DFT results

crystal & symmetry & system & theory & remark & result & experimental value \\
\hline
Pt2GeSi & Pmn21 & (100) surface, 5.5 Å thick layer & DFT-PBE & - & density of states within about 0.2 eV of the Fermi level 0.455 states/eV per atom & - \\
CdZn2SSe2 & Cm & - & DFT-PBE & - & volume 24.2 Å³ per atom & - \\
Bi2S3 & - & sheet & DFT (LDA) & - & electron affinity 5.59 eV & - \\
Mn2Pt3Ni3 & P4mm & - & DFT-r2SCAN & - & density of states within about 0.4 eV of the Fermi level 0.590 states/eV per atom; spin polarisation near the Fermi level -16.78 %; largest spin moment on one atom 3.808 μB & - \\
Ga2Al3P4As & R3m & (11-20) surface, 7.8 Å thick layer & vdW-DF-C09 & - & ionization potential 5.41 eV & - \\
ZrN & P63/mmc & (10-10) surface, 5.5 Å thick layer & rVV10 & - & density of states within about 0.2 eV of the Fermi level 0.425 states/eV per atom & - \\
Ni2CuAl & Pmm2 & - & DFT-PBEsol & - & bulk modulus 176 GPa & - \\
α-SnS & Pnma & (010) surface, 4.0 Å thick layer & DFT-PBE & - & ionization potential 5.05 eV & SnS (Pnma): ionisation energy = 4.71 eV (single crystal, 300 K, XPS) \\
WMoGe2Si2 & C2/m & - & DFT-PBEsol & - & lattice constant a 8.617 Å; lattice constant b 3.254 Å; lattice constant c 6.507 Å; density 9.451 g/cm³; mean distance to the nearest neighbour 2.628 Å; β of the conventional cell 112.0 ° & - \\
SnGe2O6 & C2/c & - & revTPSS & - & volume 13.3 Å³ per atom & - \\
ThRhAl & P-62m & - & DFT (LDA) & - & density of states within about 0.4 eV of the Fermi level 0.668 states/eV per atom & - \\
α-Ga & - & (010) surface, 11.5 Å thick layer & MACE-MPA-0 (machine-learned potential) & - & surface energy 0.60 J/m² & Ga (Cmce): mean surface energy = 0.77 J/m² (293 K) \\
fluorite CdF2 & Fm-3m & (110) surface, 3.9 Å thick layer & PET-OMAD-S (machine-learned potential) & - & surface energy 0.50 J/m² & - \\
HfGa2 & I41/amd & (001) surface, 12.6 Å thick layer & vdW-DF-C09 & - & work function 3.86 eV & - \\
In3Ga3P5As & P3m1 & neutral vacant indium site (Va_In) (next to 4 P), relative to the pure elements, supercell of 36 atoms & DFT (LDA) & doubtful: it includes the strain energy of another functional's geometry & defect formation energy 4.14 eV & - \\
Si2As2O & Cmc21 & (010) surface, 12.6 Å thick layer & HSE06@PBE & - & theoretical band gap 1.14 eV & - \\
1T-TaSe2 & P-3m1 & under -3% of biaxial strain in the (0001) plane & PBE+D3(BJ) & - & lattice constant a 3.337 Å; lattice constant c 6.254 Å & unstrained TaSe2 (1T, P-3m1): a = 3.477, c = 6.272 Å \\
NaLi5 & P-3m1 & - & PET-MAD-S 1.6 (machine-learned potential) & - & energy of mixing from Li and Na in the Im-3m structure 28.29 meV/atom & - \\
Ga3PAs2 & P3m1 & neutral oxygen interstitial (O_i), -0.75% biaxial strain in the (0001) plane (cubic {111}), 24-atom supercell, referenced to the pure elements & vdW-DF2 & doubtful: it includes the strain energy of another functional's geometry & defect formation energy -1.06 eV & - \\
NbC & I4/mmm & molybdenum dopant on a niobium site (Mo_Nb), -0.8% biaxial strain in the (001) plane, 1/16 doping & rev-vdW-DF2 & - & density of states within about 0.4 eV of the Fermi level 0.361 states/eV per atom & - \\
Ba2ZnSb2 & C2/c & cadmium dopant on a zinc site (Cd_Zn), 1 in every 6 substituted & HSE06@PBE & - & theoretical widest gap near the Fermi level 0.708 eV; theoretical gap between filled and empty levels 0.708 eV & - \\
BaSi2 & Pnma & phosphorus dopant on a silicon site (P_Si) (site 3 of 3), 1 in every 16 substituted & DFT-PBEsol & - & substitution energy -0.29 eV & - \\
BaSrBi6 & P4/mmm & - & DFT-PBE & - & energy of formation -0.53 eV per atom & - \\
NaGe2N3 & Cmc21 & (110) surface, 15.1 Å thick layer & DFT-PBE & - & ionization potential 4.64 eV & - \\